Calculated properties

Task: estimate the r2SCAN-D4/SMD//B3LYP-D4 with no outer waters result for aqueous complex formation ([Ru(H₂O)₆]^2+ + C₂H₃O₂^- = [Ru(C₂H₃O₂)(H₂O)₅]^+ + H₂O) (ligand, in any protonation state: acetate) (remark: the same calculation in ωB97M-V/SMD missed its lab check; the method's mean absolute error on like measurements is 8.8 log units).
Answer: log10 of the stability constant at 25 °C 10.1

Q: What does HSE06-D3//r2SCAN+rVV10 give for BuNH2 adsorbed on amorphous Si2N2O with 1.7 NH2, 3.4 OH and 3.4 NH per nm² (molecular adsorbate, areal density 0.85 nm⁻²) (remark: not checked against measurements; one small patch, and a learned potential made the glass; the surface is metastable, as it has a lower form)?
A: The binding energy to the surface (negative if bound) is -0.99 eV.

Task: estimate the ωB97M-V//ωB97X-D3(BJ) result for gaseous Zn(OtBu)2 (name: bis(tert-butoxo)zinc).
Answer: Zn 4s contribution to the orbital occupied by the extra electron at the optimized anion geometry 54 %, O 2p contribution to the orbital occupied by the extra electron at the optimized anion geometry 15 %, residual weight of the relaxed anion's extra-electron orbital after projecting out the occupied free-atom shells 22 % and root-mean-square orbital radius r_rms of the excess electron (relaxed anion) 2.1 Å

Q: What does r2SCAN+rVV10 give for rearranged bare monoclinic HfO₂(001) after replacement of 11.4 O/nm² with 2 F each (1.05 nm^2 surface supercell) (remark: a rebuilt layer, which a real surface needn't reach)?
A: The mean net atomic charge (Bader) before modification, surface Hf that gains 2 added F neighbours is 2.72 e, the mean Bader charge of surface Hf bonded to 2 added F, after modification is 2.77 e, the pre-modification average Hf–O back-bond distance (bonds that remain unbroken) at surface Hf sites that bind 2 added F is 2.141 Å and the mean d(Hf–O) of intact back bonds, post-modification, surface Hf with 2 added F is 2.123 Å.

Q: What does ωB97M-V/C-PCM//B3LYP-D4 give for acid hydrolysis of the Nb–N bond by aqueous H₃O⁺ in the NbO(OH)₂-NHNbO(OH)₂ cluster model of an oxidized niobium nitride surface (3 extra explicit H2O, [etchant] = 1 M, hydrolysis pathway) (remark: this method missed its lab check; rough, as its top isn't a saddle; the metal has fewer neighbors than in many solids, so may react far more easily than its film; the metal may hold too few waters; ωB97M-V's barriers on metals are below measured ones; forms with a further bridge, which can be much lower, were left out)?
A: The effective activation Gibbs energy at 25 °C (maximum rise above the lowest preceding minimum, reactants included) is 38.6 kJ/mol and the log10 of the Eyring rate constant per bond (s⁻¹) at 25 °C and 1 M etchant is 6.0.

Q: What does r2SCAN+rVV10 give for adsorbed NH₃ on Si(111):CH₃ with every surface Si site bearing one CH₃ (molecular adsorbate, areal density 0.87 nm⁻²) (remark: not checked against measurements)?
A: The binding energy to the surface (negative if bound) is -0.13 eV.

Q: What does transition-state theory on HSE06-D3(BJ)//r2SCAN+rVV10 with a ωB97M-V cluster correction give for the reaction Ge2H6(g) → GeH3* + GeH3* (dissociative adsorption; GeH3 goes to the Ga atom and GeH3 to the Si atom) at the two atoms of one dimer (bare Si and bare Ga) on Si(001)-(2×1) with all other surface sites capped by H (periodic surface cell, 2.36 nm²) (remark: r2SCAN+rVV10 missed its lab check on barriers)?
A: The lg(r/s⁻¹) per free surface site, gas → TS, 1 Torr, 400 °C is 0.2, the lg(r/s⁻¹) per free surface site, gas → TS, 1 Torr, 600 °C is 0.7, the lg(r/s⁻¹) per free surface site, gas → TS, 1 Torr, 800 °C is 1.1, the lg(r/s⁻¹) per free surface site, gas → TS, 1 Torr, 1000 °C is 1.3, the base-10 logarithm of the rate constant (s⁻¹) at 400 °C, with the adsorbed state as the initial state is 6.9 and the base-10 logarithm of the rate constant (s⁻¹) at 600 °C, with the adsorbed state as the initial state is 8.3.

Task: estimate the RPBE//r2SCAN+rVV10 result for the reaction O-ZrCl3* + H2O → O-ZrCl2(OH)* + HCl (co-reactant's ligand exchange; following O-H* + ZrCl4 → O-ZrCl3* + HCl; the grafted Zr is bonded to one O and one OH of the surface) on α-cristobalite SiO₂(101) with single silanols (one OH per surface Si) at 4.9 per nm² (periodic surface cell, 1.63 nm²) (remark: r2SCAN+rVV10 missed its lab check on barriers).
Answer: activation energy from the adsorbed state 0.83 eV, ETS relative to separated reactants 0.35 eV, reverse activation barrier measured from the adsorbed final state -0.01 eV and overall barrier height, largest energy difference between any state and a later, higher one, counting desorption 0.85 eV